According to HSE06 hybrid DFT, the H interstitial in cuprite (Cu2O) (net spin 1 μB at charge 0 and 0 μB at charge -1, in a metastable form at charge 0) has a (0/-1) CTL above the VBM of 0.98 eV and a (0/-1) CTL below the CBM of 1.05 eV. At the HSE06 hybrid DFT level, an Ag dopant on a Mg site in MgO in Fm-3m (charge +2, spin 1/2, about D4h symmetry, nucleus: Mg with 6 O at 2.05 to 2.17 Å, 3.03 Å from the atom with the most spin, mean of 8 alike) (remark: the isotropic part lacks core polarization) shows a ²⁵Mg principal hyperfine coupling constant of smallest magnitude of 0.56 MHz, an intermediate-magnitude principal value of the ²⁵Mg hyperfine tensor of 0.78 MHz and a magnesium-25 hyperfine interaction along the principal axis of strongest coupling of 0.89 MHz. At the TASK on r²SCAN geometries level, heavily vanadium-doped germanium (Fd-3m, 3.12% of sites substituted, 1.4×10²¹ cm⁻³) (periodic array of neutral dopants, at the undoped r2SCAN lattice, no spin-orbit coupling, conduction band edge taken at L) (remark: not checked against measurements) shows a CBM-referenced Gamma-valley energy of the dopant-free host of -0.077 eV, a dopant-induced change in the offset of the zone-center conduction valley from the band edge of 0.126 eV, an EΔ − E_CBM (undoped, valley at k = 0.81 kX) of 0.439 eV and a doped-minus-undoped energy of the conduction valley at fraction 0.81 along Γ–X, each referenced to its own band edge of 0.004 eV. At the r²SCAN+rVV10 level, XeF2 on bare hex-La2O3(0001) (coverage 0.83 per nm², intact) (remark: not checked against measurements; at best metastable, as a reacted form is lower in r2SCAN+rVV10) shows a ΔE_ads (negative means binding) of -0.57 eV.